First-principles data

1. TlPm2I2 (R-3m, No. 166): r2SCAN meta-GGA spectral bandwidth of optical hyperbolicity 0.14 eV, C*ab 12, color coordinate L* 58, colour coordinate a* -2, color coordinate b* 12, smallest principal plasma frequency ħω_p 0.13 eV
2. Li7Zn5Ge3 (P3m1, No. 156): r2SCAN meta-GGA spectral bandwidth of optical hyperbolicity 0.00 eV, C*ab 2, color coordinate L* 78, colour coordinate a* 2, color coordinate b* 0.00, smallest principal plasma frequency ħω_p 2.81 eV
3. SrBi5 (P4/mmm, No. 123): r2SCAN meta-GGA spectral bandwidth of optical hyperbolicity 0.00 eV, C*ab 2, color coordinate L* 91, colour coordinate a* -1, color coordinate b* 2, smallest principal plasma frequency ħω_p 5.63 eV
4. MgAgGa (Pnma): r2SCAN meta-GGA spectral bandwidth of optical hyperbolicity 0.00 eV, C*ab 5, color coordinate L* 85, colour coordinate a* 1, color coordinate b* -5, smallest principal plasma frequency ħω_p 4.85 eV